Simulation summary

Within r2SCAN+rVV10 with HSE06 band edges, a H interstitial defect in cadmium zinc selenide CdZn3Se4 (space group No. 115) is found to have a zero-phonon energy for electron capture at a centre of charge 0 of 1.07 eV, a Franck-Condon shift d_FC for capture of an electron by a center of charge 0 of 0.80 eV, a ⟨ħω⟩ (e⁻ capture, initial q = 0) of 37 meV, a lower bound on the Huang–Rhys factor S for electron capture in charge state 0 of 21.8 and a classical barrier height E_b for radiationless electron capture at defect charge 0 of 0.02 eV.
A S-on-Al antisite defect in AgAlSeS (space group No. 9) was studied in hybrid DFT (HSE06), where its transition level ε(+/0) measured from the VBM equals 0.46 eV, its transition level ε(+/0) measured down from the CBM equals 2.23 eV, its transition level ε(0/-) measured from the VBM equals 1.12 eV, its transition level ε(0/-) measured down from the CBM equals 1.56 eV, its transition level ε(-/2-) measured from the VBM equals 1.96 eV and its transition level ε(-/2-) measured down from the CBM equals 0.72 eV.
Within r2SCAN with HSE06 band edges, a K-site vacancy in KNaSmTaO5 (space group No. 129) (remark: further charges may be stable) is found to have a zero-phonon energy for electron capture at a centre of charge 0 of 3.94 eV, a Franck-Condon shift d_FC for capture of an electron by a center of charge 0 of 1.92 eV, a ⟨ħω⟩ (e⁻ capture, initial q = 0) of 47 meV, a lower bound on the Huang–Rhys factor S for electron capture in charge state 0 of 40.6, a classical barrier height E_b for radiationless electron capture at defect charge 0 of 0.53 eV and a free-to-bound emission peak (radiative electron capture, initial q = 0) of 2.02 eV.
Within hybrid DFT (HSE06), Al on Hf's site in HfOS (space group P213) (remark: further charges may be stable) is found to have a transition level ε(0/-) measured from the VBM of 0.59 eV and a transition level ε(0/-) measured down from the CBM of 3.42 eV.